{"formula": "trigonal Pd4Cu3Zn2", "sg": "P-3m1", "xc": "r²SCAN", "nearest-neighbour spacing d(Cu–Cu) [Å]": 2.50, "shortest Cu–Zn bond length [Å]": 2.50, "shortest Pd–Zn bond length [Å]": 2.57, "shortest Pd–Cu bond length [Å]": 2.58}
{"formula": "BaCm(PO4)2", "sg": "C2/c", "xc": "r²SCAN", "formation enthalpy [eV/atom]": -2.9}
{"formula": "LaMg3Ag4", "sg": "R-3m", "xc": "r²SCAN", "ρλ along the worst axis [×10⁻¹⁶ Ω m²]": 15.7}
{"formula": "Fe2Ir4GaAl", "sg": "P4/mmm", "xc": "r²SCAN", "DOS(EF) (with SOC) [per eV per atom]": 0.50}